* As2Se2S [R-3m], (10-14) surface, ending in As over Se: r2SCAN+rVV10 As surface-atom displacement along the outward normal, referenced to the slab center -0.36 angstrom
* BaMg₄Sn₂ [P4₂/mnm, No. 136], (1 0 0)-oriented surface, Sn-terminated, with Mg beneath: r2SCAN Sn surface-atom displacement along the outward normal, referenced to the slab center -0.21 angstrom
* La₅O₂NS₄ [C2/m, No. 12], (2 0 1)-oriented surface, S-terminated, with O beneath: r2SCAN S surface-atom displacement along the outward normal, referenced to the slab center -0.20 angstrom
* BaTi₂O₅ [Pnma, No. 62], (0 0 1)-oriented surface, O-terminated, with Ba beneath: r2SCAN O surface-atom displacement along the outward normal, referenced to the slab center -0.24 angstrom
* Rb₂In₃ [I4/mmm, No. 139], (1 1 0)-oriented surface, terminated by a half-occupied layer of Rb, with In beneath: r2SCAN Rb surface-atom displacement along the outward normal, referenced to the slab center 0.43 angstrom
* AgMgF₃ [R3̄c, No. 167], (112̄0)-oriented surface, terminated by 2 F, with F beneath: r2SCAN F surface-atom displacement along the outward normal, referenced to the slab center -0.27 angstrom
* SrAgGa [P6̄m2, No. 187], (112̄2)-oriented surface, terminated by a half-occupied layer of SrAgGa, with SrAgGa beneath: r2SCAN Ga surface-atom displacement along the outward normal, referenced to the slab center -0.72 angstrom, Ag surface-atom displacement along the outward normal, referenced to the slab center -0.56 angstrom, Sr surface-atom displacement along the outward normal, referenced to the slab center 0.07 angstrom
* ordered Ba₀.₅Sr₀.₅Mg [Fm3̄m, No. 225], (1 1 0)-oriented surface, BaSrMg₂-terminated, with BaSrMg₂ beneath: r2SCAN Ba surface-atom displacement along the outward normal, referenced to the slab center 0.14 angstrom, Mg surface-atom displacement along the outward normal, referenced to the slab center -0.28 angstrom, Sr surface-atom displacement along the outward normal, referenced to the slab center -0.09 angstrom
* PdH2S4O14 [P21/c], (101) surface, ending in O (out of SO3) over H, SO (out of SO3), half a plane of O, half a plane of O, O, half a plane of O, 2 O (out of SO3), S, H, Pd, S, SO2 (out of SO3) and 2 O: r2SCAN+rVV10 O surface-atom displacement along the outward normal, referenced to the slab center -0.08 angstrom
* Sr₂AgCuO₄ [P4/mmm, No. 123], (1 0 0)-oriented surface, terminated by a half-occupied layer of SrAg, with 2 O beneath: r2SCAN Sr surface-atom displacement along the outward normal, referenced to the slab center -0.42 angstrom, Ag surface-atom displacement along the outward normal, referenced to the slab center -0.07 angstrom
* Y₄Se₂S [R3̄m, No. 166], (0001)-oriented surface, Y-terminated, with Se beneath: r2SCAN+rVV10 Y surface-atom displacement along the outward normal, referenced to the slab center -0.11 angstrom
* DyAuAl [Pnma], (001) surface, ending in Dy over Au: r2SCAN Dy surface-atom displacement along the outward normal, referenced to the slab center -0.18 angstrom
* NiMn(SeO₄)₂ [P3̄m1, No. 164], (101̄2)-oriented surface, O-terminated, with 2 O beneath: r2SCAN+U O surface-atom displacement along the outward normal, referenced to the slab center -0.67 angstrom
* Li₂Pt [P6/mmm, No. 191], (112̄0)-oriented surface, terminated by a half-occupied layer of Li₂Pt, with Li₂Pt beneath: r2SCAN Li surface-atom displacement along the outward normal, referenced to the slab center -0.11 angstrom, Pt surface-atom displacement along the outward normal, referenced to the slab center -0.30 angstrom
* Ti₄CO [I4₁md, No. 109], (1 1 0)-oriented surface, terminated by 2 Ti, with CO beneath: r2SCAN Ti surface-atom displacement along the outward normal, referenced to the slab center -0.28 angstrom
* Sr₂BN₂I [P2₁/m, No. 11], (1 0 1̄)-oriented surface, terminated by 2 I, with Sr beneath: r2SCAN I surface-atom displacement along the outward normal, referenced to the slab center -0.10 angstrom
* CaVO₂ [R3̄m, No. 166], (101̄4)-oriented surface, CaVO₂-terminated, with CaVO₂ beneath: r2SCAN+U O surface-atom displacement along the outward normal, referenced to the slab center -0.02 angstrom, V surface-atom displacement along the outward normal, referenced to the slab center -0.12 angstrom, Ca surface-atom displacement along the outward normal, referenced to the slab center 0.06 angstrom
* half-Heusler MgNiBi, (1 0 0)-oriented surface, terminated by a half-occupied layer of Ni, with MgBi beneath: r2SCAN Ni surface-atom displacement along the outward normal, referenced to the slab center -0.35 angstrom
* Ca₅Zn₄ [C2/m, No. 12], (1 0 0)-oriented surface, Ca-terminated, with Ca and Zn beneath: r2SCAN Ca surface-atom displacement along the outward normal, referenced to the slab center -0.12 angstrom
* GdTi2O5 [Pbam], (101) surface, ending in Ti over GdO2, pattern: 2 of 2 that end so: r2SCAN+U Ti surface-atom displacement along the outward normal, referenced to the slab center -0.31 angstrom
* Nd2Pt2O7 [Fd-3m], (100) surface, ending in half a plane of Nd2Pt2 over O: r2SCAN Nd surface-atom displacement along the outward normal, referenced to the slab center -0.23 angstrom, Pt surface-atom displacement along the outward normal, referenced to the slab center -0.77 angstrom
* NiB [I4₁/amd, No. 141], (0 0 1)-oriented surface, Ni-terminated, with B beneath: r2SCAN Ni surface-atom displacement along the outward normal, referenced to the slab center -0.15 angstrom
* SeS [Fddd, No. 70], (1 3 3)-oriented surface, SeS-terminated, with SeS and SeS beneath: r2SCAN+rVV10 S surface-atom displacement along the outward normal, referenced to the slab center -0.61 angstrom, Se surface-atom displacement along the outward normal, referenced to the slab center -0.37 angstrom
* Mg₂Sn₃O₈ [P6₃mc, No. 186], (112̄0)-oriented surface, O-terminated, with a half-occupied layer of Sn₂O₂ and Mg₂SnO₄ beneath: r2SCAN O surface-atom displacement along the outward normal, referenced to the slab center -0.01 angstrom
* NiMn₂O₆ [P3̄1m, No. 162], (101̄0)-oriented surface, MnO₂-terminated, with NiO₂ beneath: r2SCAN Mn surface-atom displacement along the outward normal, referenced to the slab center -0.14 angstrom
* half-Heusler ZrCoBi, (1 1 0)-oriented surface, ZrCoBi-terminated, with ZrCoBi beneath: r2SCAN Zr surface-atom displacement along the outward normal, referenced to the slab center -0.17 angstrom, Co surface-atom displacement along the outward normal, referenced to the slab center -0.21 angstrom, Bi surface-atom displacement along the outward normal, referenced to the slab center 0.25 angstrom
* C15 MgCu₂, (1 0 0)-oriented surface, terminated by a half-occupied layer of Mg, with 2 Cu beneath: r2SCAN Mg surface-atom displacement along the outward normal, referenced to the slab center -0.22 angstrom
* BaLaAuTe₃ [Cmcm, No. 63], (1 3 0)-oriented surface, Au-terminated, with BaTe beneath: r2SCAN+rVV10 Au surface-atom displacement along the outward normal, referenced to the slab center -0.62 angstrom
* LaRh₂ZnSi [P4/nmm, No. 129], (1 0 0)-oriented surface, LaRh₂ZnSi-terminated, with LaRh₂ZnSi beneath: r2SCAN La surface-atom displacement along the outward normal, referenced to the slab center -0.08 angstrom, Zn surface-atom displacement along the outward normal, referenced to the slab center -0.03 angstrom, Si surface-atom displacement along the outward normal, referenced to the slab center 0.08 angstrom
* NaAuIn2 [Cmcm], (100) surface, ending in NaAuIn2 over NaAuIn2: r2SCAN Na surface-atom displacement along the outward normal, referenced to the slab center -0.02 angstrom, Au surface-atom displacement along the outward normal, referenced to the slab center -0.20 angstrom, In surface-atom displacement along the outward normal, referenced to the slab center 0.07 angstrom
* Ba₃NbP₃O [Pnma, No. 62], (0 1 0)-oriented surface, Ba-terminated, with P beneath: r2SCAN+rVV10 Ba surface-atom displacement along the outward normal, referenced to the slab center -0.06 angstrom
* Al₄Cr₂O₉ [P3̄c1, No. 165], (101̄0)-oriented surface, O-terminated, with Al₂O₂ beneath: r2SCAN+U O surface-atom displacement along the outward normal, referenced to the slab center 0.06 angstrom